DFT results

compound & symmetry & functional & enthalpy of formation [eV/atom] \\
\hline
GaZn$_2$PN$_4$ & I-4 & DFT (r2SCAN) & -0.59 \\